1. Rb2Pt4SeS5 [Cm]: LDA (remark: doubtful: it includes the strain energy of another functional's geometry) RbPt2Se3–RbPt2S3 mixing energy (R-3m endmembers as reference) 1.373 meV per atom